Computed values

## tetragonal Al$_{12}$Ga$_3$Zn (space group P4/mmm), cadmium dopant on an aluminum site ($\mathrm{Cd_{Al}}$) (site 3 of 5), 1 in every 24 substituted
r2SCAN+SOC results
density of states within about 0.4 eV of the Fermi energy: 0.337 states/eV per atom

## RbKHgTe (space group F-43m), Li substituting for K, 1 in 8
DFT-HSE06 results
remark: doubtful: it includes the strain energy of another functional's geometry
substitutional energy: 0.6 eV

## CsKNa2Te2 (space group P4mm), neutral K interstitial, 24-atom cell
DFT-r2SCAN results
largest displacement magnitude among host-lattice atoms: 0.505 angstrom

## PbSn3Te4 (space group Cmmm)
DFT-HSE06 results
computed max. energy gap near E$_F$: 0.306 eV
computed highest occupied to lowest unoccupied eigenvalue gap: 0.306 eV